InSc3Y2N6 (No. 12)
functional: GW (G0W0@PBEsol)
theoretical energy band gap: 1.56 eV